First-principles data

| Formula | Space group | Functional | Result | experiment |
|---|---|---|---|---|
| NaSrTlSn | F-43m | DFT-r2SCAN | mass density 5.94 g cm⁻³; energy above the convex hull of competing phases 52 meV/atom; E_coh per atom 2.48 eV atom⁻¹ | - |
| Sc2Hf2ZrPt5 | Cmcm | DFT-r2SCAN | mass density 13.41 g cm⁻³; energy above the convex hull of competing phases 15 meV/atom; E_coh per atom 6.73 eV atom⁻¹; electronic DOS g(EF) 0.60 per eV per atom | - |
| MgBrF5 | Imma | DFT-PBE | mass density 2.66 g cm⁻³; energy above the convex hull of competing phases 38 meV/atom; E_coh per atom 3.24 eV atom⁻¹ | - |
| EuMg(CO3)2 | R-3 | DFT-r2SCAN | mass density 4.30 g cm⁻³; energy above the convex hull of competing phases 13 meV/atom; E_coh per atom 5.91 eV atom⁻¹ | - |
| Nb3C2 | P-3m1 | DFT-r2SCAN | mass density 7.68 g cm⁻³; E_coh per atom 7.48 eV atom⁻¹; electronic DOS g(EF) 0.51 per eV per atom | - |
| SrLu2O4 (strontium lutetium oxide) | Cmcm | DFT-r2SCAN | mass density 8.39 g cm⁻³; energy above the convex hull of competing phases 33 meV/atom; E_coh per atom 6.68 eV atom⁻¹ | - |
| NaTm(SO4)2 | P21/m | DFT-r2SCAN | mass density 4.29 g cm⁻³; energy above the convex hull of competing phases -18 meV/atom | - |
| BaHfF6 (barium hexafluorohafnate) | Cmme | DFT-r2SCAN | mass density 6.01 g cm⁻³; E_coh per atom 5.89 eV atom⁻¹ | - |
| MgNi2WN4 | I4/mmm | DFT-r2SCAN | mass density 8.54 g cm⁻³; energy above the convex hull of competing phases 272 meV/atom; E_coh per atom 5.04 eV atom⁻¹; electronic DOS g(EF) 0.22 per eV per atom | - |
| LaRuRhP2 | P4/nmm | DFT-r2SCAN | mass density 7.52 g cm⁻³; energy above the convex hull of competing phases 35 meV/atom; E_coh per atom 5.65 eV atom⁻¹; electronic DOS g(EF) 0.53 per eV per atom | - |
| NiCr2O7 (nickel(II) dichromate) | P21 | r²SCAN+U | mass density 3.05 g cm⁻³; energy above the convex hull of competing phases 33 meV/atom | - |
| KLaSiS4 | P21 | DFT-r2SCAN | mass density 3.02 g cm⁻³; E_coh per atom 4.74 eV atom⁻¹ | KLaSiS4 (monoclinic): density = 3.127 g/cm³ (single crystal, from X-ray cell) |